Computed values

[transition-state theory on rev-vdW-DF2//r²SCAN+rVV10] a-Si₃N₄ with 4.3 NH₂/nm² and 4.3 NH/nm², benzenethiol adsorbed, 1.16 nm² cell (remark: not checked against measurements; one patch of a glass that a learned potential made; the slab has a lower form): molecular desorption activation energy from the local Arrhenius slope at 250 °C = 0.65 eV, lg(k_des/s⁻¹), molecular desorption, T = 150 °C = 9.5, lg(k_des/s⁻¹), molecular desorption, T = 250 °C = 11.0, lg(k_des/s⁻¹), molecular desorption, T = 350 °C = 12.0, lg(k_des/s⁻¹), molecular desorption, T = 450 °C = 12.7
[transition-state theory on r²SCAN+rVV10] amorphous Ta2O5 with 4.7 OH per nm², HfCl4 adsorbed on a full inhibitor layer of butanethiol (bound by BuSH + OH* → C4H9S* + H2O; 3.1 per nm²), less one molecule per cell,, 1.27 nm² cell (remark: not checked against measurements; one patch of a glass that a learned potential made; the slab has a lower form; with estimated vibrations): molecular desorption activation energy from the local Arrhenius slope at 250 °C = 1.80 eV, log10 A (s⁻¹), molecular desorption, 250 °C = 17.3, lg(k_des/s⁻¹), molecular desorption, T = 150 °C = -4.2, lg(k_des/s⁻¹), molecular desorption, T = 250 °C = 0.0, lg(k_des/s⁻¹), molecular desorption, T = 350 °C = 2.7
[transition-state theory on rev-vdW-DF2//r²SCAN+rVV10] pristine (100) surface of TiN, bis(ethylcyclopentadienyl)ruthenium adsorbed on a full inhibitor layer of trimethoxy(phenyl)silane (bound by SiPh(OMe)3 → SiC8H11O2* + CH3O*; 1.1 per nm²), 1.78 nm² cell (remark: not checked against measurements; with estimated vibrations): molecular desorption activation energy from the local Arrhenius slope at 250 °C = 0.70 eV, lg(k_des/s⁻¹), molecular desorption, T = 150 °C = 9.9, lg(k_des/s⁻¹), molecular desorption, T = 250 °C = 11.5, lg(k_des/s⁻¹), molecular desorption, T = 350 °C = 12.5
[transition-state theory on optB88-vdW//r²SCAN+rVV10] bare W(110), bis(cyclopentadienyl)dimethylhafnium adsorbed on a full inhibitor layer of butanethiol (bound by BuSH → C4H9* + S* + ½ H2; 2.7 per nm²), less one molecule per cell,, 1.48 nm² cell (remark: not checked against measurements; with estimated vibrations): molecular desorption activation energy from the local Arrhenius slope at 250 °C = 1.54 eV, lg(k_des/s⁻¹), molecular desorption, T = 150 °C = 2.5, lg(k_des/s⁻¹), molecular desorption, T = 250 °C = 6.0, lg(k_des/s⁻¹), molecular desorption, T = 350 °C = 8.4
[transition-state theory on r²SCAN+rVV10] a-Al₂O₃ slab with 7.2 surface OH per nm², diethyl disulfide adsorbed, 1.11 nm² cell (remark: not checked against measurements; one patch of a glass that a learned potential made; the slab has a lower form): molecular desorption activation energy from the local Arrhenius slope at 250 °C = 0.98 eV, log10 A (s⁻¹), molecular desorption, 250 °C = 17.3, lg(k_des/s⁻¹), molecular desorption, T = 150 °C = 5.6, lg(k_des/s⁻¹), molecular desorption, T = 250 °C = 7.8, lg(k_des/s⁻¹), molecular desorption, T = 350 °C = 9.3, lg(k_des/s⁻¹), molecular desorption, T = 450 °C = 10.4
[transition-state theory on HSE06-D3(BJ)//r²SCAN+rVV10] a-SiO₂ slab with 4.1 surface OH per nm², MoO2Cl2 adsorbed on a full inhibitor layer of 2,2,6,6-tetramethyl-3,5-heptanedione (enol) (bound by Hthd + OH* → C11H19O2* + H2O; 1.4 per nm²), less one molecule per cell,, 1.45 nm² cell (remark: not checked against measurements; one patch of a glass that a learned potential made; the slab has a lower form; with estimated vibrations): molecular desorption activation energy from the local Arrhenius slope at 400 °C = 1.00 eV, lg(k_des/s⁻¹), molecular desorption, T = 250 °C = 8.2, lg(k_des/s⁻¹), molecular desorption, T = 400 °C = 10.4, lg(k_des/s⁻¹), molecular desorption, T = 550 °C = 11.8
[transition-state theory on rev-vdW-DF2//r²SCAN+rVV10] Ru (0001), bare, (cyclopentadienyl)tris(dimethylamido)hafnium adsorbed, 1.01 nm² cell (remark: this method missed its lab check on desorption; crowded by its periodic images): molecular desorption activation energy from the local Arrhenius slope at 250 °C = 2.73 eV, lg(k_des/s⁻¹), molecular desorption, T = 150 °C = -8.7, lg(k_des/s⁻¹), molecular desorption, T = 250 °C = -2.4, lg(k_des/s⁻¹), molecular desorption, T = 350 °C = 1.8, lg(k_des/s⁻¹), molecular desorption, T = 450 °C = 4.8
[transition-state theory on optB88-vdW//r²SCAN+rVV10] native copper oxide modeled as Cu₂O(100) with 5.6 bridging OH nm⁻², pentakis(dimethylamido)tantalum adsorbed, 1.43 nm² cell (remark: not checked against measurements): molecular desorption activation energy from the local Arrhenius slope at 250 °C = 1.14 eV, lg(k_des/s⁻¹), molecular desorption, T = 150 °C = 5.2, lg(k_des/s⁻¹), molecular desorption, T = 250 °C = 7.9, lg(k_des/s⁻¹), molecular desorption, T = 350 °C = 9.6, lg(k_des/s⁻¹), molecular desorption, T = 450 °C = 10.8
[transition-state theory on HSE06-D3(BJ)//r²SCAN+rVV10] silicon (100) surface, 2×1 dimer reconstruction, with one hydrogen atom on each dimer atom, tetrakis(dimethylamido)hafnium adsorbed on a full inhibitor layer of butylphosphonic acid (bound by BuPO3H2 + H* → PC4H10O3* + H2; 5.1 per nm²), 1.18 nm² cell (remark: not checked against measurements; with estimated vibrations): molecular desorption activation energy from the local Arrhenius slope at 250 °C = 0.66 eV, lg(k_des/s⁻¹), molecular desorption, T = 150 °C = 11.2, lg(k_des/s⁻¹), molecular desorption, T = 250 °C = 12.7
[transition-state theory on r²SCAN+rVV10] a-TiO₂ slab with 4.1 surface OH per nm², MoO2Cl2 adsorbed on a full inhibitor layer of trimethoxy(propyl)silane (bound by Si(nPr)(OMe)3 + H* → SiC5H13O2* + CH4O; 2.0 per nm²), 1.46 nm² cell (remark: not checked against measurements; one patch of a glass that a learned potential made; with estimated vibrations): molecular desorption activation energy from the local Arrhenius slope at 400 °C = 1.32 eV, log10 A (s⁻¹), molecular desorption, 400 °C = 17.9, lg(k_des/s⁻¹), molecular desorption, T = 250 °C = 5.1, lg(k_des/s⁻¹), molecular desorption, T = 400 °C = 8.0, lg(k_des/s⁻¹), molecular desorption, T = 550 °C = 9.8
[transition-state theory on optB88-vdW//r²SCAN+rVV10] hydroxylated monoclinic ZrO₂(-111) with 4.5 bridging OH nm⁻², bis(2,4-dimethylpentadienyl)ruthenium adsorbed, 1.33 nm² cell (remark: not checked against measurements): molecular desorption activation energy from the local Arrhenius slope at 250 °C = 1.05 eV, lg(k_des/s⁻¹), molecular desorption, T = 150 °C = 5.1, lg(k_des/s⁻¹), molecular desorption, T = 250 °C = 7.5, lg(k_des/s⁻¹), molecular desorption, T = 350 °C = 9.1, lg(k_des/s⁻¹), molecular desorption, T = 450 °C = 10.3
[transition-state theory on r²SCAN+rVV10] HfO₂(-111) (monoclinic, hydroxylated, terminal OH 2.3/nm², bridging OH 2.3/nm²), aniline adsorbed, 1.31 nm² cell (remark: not checked against measurements): molecular desorption activation energy from the local Arrhenius slope at 250 °C = 1.57 eV, log10 A (s⁻¹), molecular desorption, 250 °C = 18.1, lg(k_des/s⁻¹), molecular desorption, T = 150 °C = -0.6, lg(k_des/s⁻¹), molecular desorption, T = 250 °C = 3.0, lg(k_des/s⁻¹), molecular desorption, T = 350 °C = 5.4, lg(k_des/s⁻¹), molecular desorption, T = 450 °C = 7.1